Computed values

PBE0-D3(BJ)//ωB97X-D3(BJ) run on the gas-phase dissociative ionization e⁻ + CMe → C + CH3⁺ + 2 e⁻ (remark: not checked against measurements) finished: thermochemical threshold energy at 0 K = 13.83 eV
DD-PBE0 on HSE06 geometries run on wurtzite ZnO in P63mc, Ga on Zn's site next to a vacancy of Zn, charge 0, spin 1/2, about C1 symmetry, nucleus: O with 4 Zn at 1.96 to 1.99 Å, 3.01 Å from the atom with the most spin, the lower in isotropic coupling's size of 2 such finished: isotropic ¹⁷O hyperfine coupling a = -3.89 MHz, axial ¹⁷O hyperfine coupling b (A∥ = a + 2b) = -5.95 MHz, quadrupole coupling eQVzz/h of ¹⁷O = -0.60 MHz, net spin on the atom (in its Voronoi cell) = 0.032 electrons